Relaxed structures from a DFT study of these cases:
- the etch step (*Si)2(*SiCl)GeCl + Cl(g) → (*Si)(*SiCl)GeCl2 + *Si• (Cl• breaking the Ge-Si back bond, from the Ge side) on Si0.5Ge0.5(100)-(2×1), with one Cl on each dimer atom
- the etch step Cl(g) → Cl (on its neighbour Si), with none of the surface's bonds parted (the first reaction of Cl• near the Ge-Si back bond of (*Si)2(*SiCl)GeCl) on Si0.5Ge0.5(100)-(2×1), with one Cl on each dimer atom

They can include metastable forms and reference structures, such as a clean host or a free molecule. Learned potentials proposed many of the starting structures, and made any amorphous part.

A slab (Cl9Ge28H16Si28, net moment 1 μB), relaxed in r2SCAN+rVV10 with the first 32 atoms held:
81
Lattice="11.0667 0 0 0 11.0667 0 0 0 27.5" pbc="T T F"
H 3.596 0.844 6.008
H 9.13 0.837 6.005
H 4.705 1.918 6.013
H 10.255 1.961 6.027
H 0.814 3.578 6.035
H 6.37 3.603 6.013
H 1.926 4.693 6.019
H 7.489 4.716 6.039
H 9.122 6.337 6.039
H 3.593 6.367 6
H 4.722 7.495 6.027
H 10.248 7.492 6.04
H 0.82 9.111 6.042
H 6.348 9.117 6.04
H 1.931 10.231 6.012
H 7.464 10.232 6.009
Ge 2.767 0 6.954
Ge 8.3 0 6.954
Si 0 2.767 6.954
Ge 5.533 2.767 6.954
Ge 2.767 5.533 6.954
Si 8.3 5.533 6.954
Si 0 8.3 6.954
Si 5.533 8.3 6.954
Si 1.383 1.383 8.337
Ge 6.917 1.383 8.337
Si 4.15 4.15 8.337
Ge 9.683 4.15 8.337
Si 1.383 6.917 8.337
Si 6.917 6.917 8.337
Ge 4.15 9.683 8.337
Ge 9.683 9.683 8.337
Si 2.724 2.81 9.669
Si 0.043 5.524 9.697
Ge 5.533 5.535 9.718
Ge 2.743 8.286 9.732
Si 8.26 8.302 9.686
Si 5.556 11.043 9.704
Ge 0.005 0.036 9.761
Ge 8.336 2.733 9.781
Ge 4.129 1.383 10.965
Si 6.944 4.166 11.049
Ge 9.67 6.914 11.001
Si 1.36 4.141 11.117
Si 1.4 9.7 11.075
Si 9.711 1.378 11.225
Ge 4.151 6.928 11.201
Ge 6.902 9.657 11.165
Ge 5.548 2.771 12.348
Si 8.278 5.555 12.365
Ge 11.058 8.325 12.409
Si 2.797 11.062 12.357
Si 0.03 2.769 12.544
Ge 2.716 5.512 12.598
Si 5.52 8.307 12.631
Ge 8.331 11.037 12.647
Si 1.472 1.329 13.769
Ge 9.617 4.207 13.829
Si 6.916 6.809 13.796
Ge 6.824 1.411 13.927
Ge 4.224 4.103 13.894
Si 4.096 9.772 13.859
Ge 1.296 6.983 13.978
Si 9.813 9.648 13.951
Si 5.003 0.463 15.128
Ge 3.283 2.204 15.088
Ge 7.736 3.324 15.128
Si 6.021 5.085 15.112
Si 0.51 10.719 15.077
Si 10.6 5.89 15.182
Ge 2.247 8.928 15.155
Ge 9.273 7.944 15.595
Cl 7.286 8.293 16.459
Cl 11.016 0.575 16.821
Cl 0.175 5.069 16.937
Cl 5.444 5.488 17.031
Cl 5.445 0.083 17.087
Cl 2.821 2.681 17.142
Cl 2.953 8.434 17.136
Cl 8.214 2.902 17.192
Cl 10.464 8.424 17.377

A slab (Cl9Ge28H16Si28, net moment 1 μB), relaxed in r2SCAN+rVV10 with the first 32 atoms held:
81
Lattice="11.0667 0 0 0 11.0667 0 0 0 27.5" pbc="T T F"
H 3.596 0.844 6.008
H 9.13 0.837 6.005
H 4.705 1.918 6.013
H 10.255 1.961 6.027
H 0.814 3.578 6.035
H 6.37 3.603 6.013
H 1.926 4.693 6.019
H 7.489 4.716 6.039
H 9.122 6.337 6.039
H 3.593 6.367 6
H 4.722 7.495 6.027
H 10.248 7.492 6.04
H 0.82 9.111 6.042
H 6.348 9.117 6.04
H 1.931 10.231 6.012
H 7.464 10.232 6.009
Ge 2.767 0 6.954
Ge 8.3 0 6.954
Si 0 2.767 6.954
Ge 5.533 2.767 6.954
Ge 2.767 5.533 6.954
Si 8.3 5.533 6.954
Si 0 8.3 6.954
Si 5.533 8.3 6.954
Si 1.383 1.383 8.337
Ge 6.917 1.383 8.337
Si 4.15 4.15 8.337
Ge 9.683 4.15 8.337
Si 1.383 6.917 8.337
Si 6.917 6.917 8.337
Ge 4.15 9.683 8.337
Ge 9.683 9.683 8.337
Si 2.726 2.803 9.669
Si 0.047 5.514 9.698
Ge 5.537 5.533 9.717
Ge 2.753 8.281 9.736
Si 8.258 8.302 9.682
Si 5.546 11.048 9.711
Ge 0.001 0.045 9.757
Ge 8.331 2.744 9.78
Ge 4.114 1.381 10.989
Ge 9.658 6.895 10.987
Si 1.364 4.124 11.119
Si 6.937 4.163 11.061
Si 1.399 9.702 11.058
Si 9.713 1.401 11.216
Ge 4.164 6.924 11.207
Ge 6.904 9.665 11.158
Ge 5.538 2.774 12.367
Si 8.28 5.54 12.375
Ge 11.051 8.325 12.365
Si 2.764 11.055 12.378
Si 0.032 2.768 12.566
Ge 2.732 5.489 12.586
Si 5.538 8.305 12.632
Ge 8.338 11.061 12.617
Si 1.433 1.301 13.825
Si 6.971 6.845 13.848
Si 4.105 9.77 13.848
Ge 6.832 1.416 13.927
Ge 4.222 4.1 13.931
Ge 9.651 4.229 13.864
Ge 1.29 6.953 13.908
Si 9.772 9.628 13.9
Si 5.01 0.452 15.131
Ge 3.267 2.189 15.111
Ge 7.756 3.328 15.137
Si 6.034 5.099 15.13
Ge 8.808 7.783 15.098
Ge 2.24 8.877 15.083
Si 0.479 10.616 15.084
Si 10.545 6.038 15.154
Cl 11.056 0.061 17.001
Cl 5.542 5.647 17.031
Cl 5.464 10.992 17.046
Cl 2.713 2.695 17.135
Cl 11.012 5.538 17.076
Cl 2.646 8.267 17.143
Cl 8.233 8.318 17.107
Cl 8.273 2.84 17.175
Cl 4.566 8.342 19.15

A slab (Cl9Ge28H16Si28, net moment 1 μB), relaxed in r2SCAN+rVV10 with the first 32 atoms held:
81
Lattice="11.0667 0 0 0 11.0667 0 0 0 27.5" pbc="T T F"
H 3.596 0.844 6.008
H 9.13 0.837 6.005
H 4.705 1.918 6.013
H 10.255 1.961 6.027
H 0.814 3.578 6.035
H 6.37 3.603 6.013
H 1.926 4.693 6.019
H 7.489 4.716 6.039
H 9.122 6.337 6.039
H 3.593 6.367 6
H 4.722 7.495 6.027
H 10.248 7.492 6.04
H 0.82 9.111 6.042
H 6.348 9.117 6.04
H 1.931 10.231 6.012
H 7.464 10.232 6.009
Ge 2.767 0 6.954
Ge 8.3 0 6.954
Si 0 2.767 6.954
Ge 5.533 2.767 6.954
Ge 2.767 5.533 6.954
Si 8.3 5.533 6.954
Si 0 8.3 6.954
Si 5.533 8.3 6.954
Si 1.383 1.383 8.337
Ge 6.917 1.383 8.337
Si 4.15 4.15 8.337
Ge 9.683 4.15 8.337
Si 1.383 6.917 8.337
Si 6.917 6.917 8.337
Ge 4.15 9.683 8.337
Ge 9.683 9.683 8.337
Si 2.725 2.804 9.667
Si 0.047 5.514 9.698
Ge 5.537 5.533 9.717
Ge 2.751 8.281 9.737
Si 8.259 8.301 9.682
Si 5.547 11.047 9.709
Ge 0.001 0.044 9.757
Ge 8.332 2.743 9.781
Ge 4.114 1.382 10.983
Ge 9.659 6.898 10.989
Si 1.366 4.125 11.119
Si 6.936 4.163 11.062
Si 1.396 9.701 11.062
Si 9.715 1.399 11.218
Ge 4.164 6.922 11.207
Ge 6.907 9.665 11.156
Ge 5.537 2.772 12.364
Si 8.282 5.54 12.377
Ge 11.05 8.32 12.373
Si 2.77 11.056 12.371
Si 0.035 2.766 12.565
Ge 2.731 5.489 12.587
Si 5.538 8.308 12.627
Ge 8.336 11.061 12.618
Si 1.438 1.296 13.819
Si 6.963 6.843 13.847
Si 4.106 9.77 13.84
Ge 6.83 1.417 13.925
Ge 4.22 4.095 13.928
Ge 9.653 4.225 13.865
Ge 1.302 6.963 13.916
Si 9.776 9.636 13.908
Si 5.014 0.443 15.128
Ge 3.271 2.181 15.112
Ge 7.762 3.32 15.139
Si 6.036 5.088 15.126
Si 10.565 6.026 15.149
Ge 8.822 7.768 15.083
Ge 2.258 8.876 15.09
Si 0.497 10.608 15.083
Cl 0.02 0.057 16.997
Cl 5.534 5.609 17.038
Cl 5.506 10.988 17.035
Cl 2.717 2.693 17.135
Cl 11.018 5.53 17.076
Cl 8.186 8.168 17.141
Cl 2.767 8.387 17.13
Cl 8.275 2.82 17.171
Cl 8.368 10.208 18.983

A slab (Cl9Ge28H16Si28, net moment 1 μB), relaxed in r2SCAN+rVV10 with the first 32 atoms held:
81
Lattice="11.0667 0 0 0 11.0667 0 0 0 27.5" pbc="T T F"
H 3.596 0.844 6.008
H 9.13 0.837 6.005
H 4.705 1.918 6.013
H 10.255 1.961 6.027
H 0.814 3.578 6.035
H 6.37 3.603 6.013
H 1.926 4.693 6.019
H 7.489 4.716 6.039
H 9.122 6.337 6.039
H 3.593 6.367 6
H 4.722 7.495 6.027
H 10.248 7.492 6.04
H 0.82 9.111 6.042
H 6.348 9.117 6.04
H 1.931 10.231 6.012
H 7.464 10.232 6.009
Ge 2.767 0 6.954
Ge 8.3 0 6.954
Si 0 2.767 6.954
Ge 5.533 2.767 6.954
Ge 2.767 5.533 6.954
Si 8.3 5.533 6.954
Si 0 8.3 6.954
Si 5.533 8.3 6.954
Si 1.383 1.383 8.337
Ge 6.917 1.383 8.337
Si 4.15 4.15 8.337
Ge 9.683 4.15 8.337
Si 1.383 6.917 8.337
Si 6.917 6.917 8.337
Ge 4.15 9.683 8.337
Ge 9.683 9.683 8.337
Si 2.724 2.81 9.669
Si 0.043 5.524 9.697
Ge 5.533 5.535 9.718
Ge 2.743 8.286 9.732
Si 8.26 8.302 9.686
Si 5.557 11.043 9.704
Ge 0.005 0.036 9.761
Ge 8.336 2.733 9.781
Ge 4.129 1.383 10.965
Si 6.944 4.166 11.049
Ge 9.67 6.914 11.001
Si 1.36 4.141 11.117
Si 1.4 9.7 11.075
Si 9.711 1.378 11.225
Ge 4.151 6.928 11.201
Ge 6.902 9.657 11.165
Ge 5.548 2.771 12.348
Si 8.278 5.555 12.365
Ge 11.058 8.325 12.409
Si 2.797 11.062 12.357
Si 0.03 2.769 12.544
Ge 2.716 5.511 12.598
Si 5.52 8.307 12.631
Ge 8.331 11.037 12.647
Si 1.472 1.329 13.769
Ge 9.617 4.207 13.829
Si 6.916 6.809 13.796
Ge 6.824 1.411 13.927
Ge 4.224 4.103 13.894
Si 4.096 9.772 13.859
Ge 1.296 6.983 13.977
Si 9.813 9.648 13.951
Si 5.003 0.463 15.128
Ge 3.282 2.204 15.088
Ge 7.736 3.324 15.128
Si 6.021 5.085 15.112
Si 0.51 10.719 15.077
Si 10.601 5.89 15.182
Ge 2.247 8.928 15.154
Ge 9.273 7.943 15.593
Cl 7.284 8.293 16.457
Cl 11.018 0.573 16.822
Cl 0.175 5.07 16.937
Cl 5.445 5.488 17.031
Cl 5.445 0.083 17.088
Cl 2.821 2.682 17.142
Cl 2.952 8.434 17.136
Cl 8.214 2.901 17.191
Cl 10.461 8.423 17.377
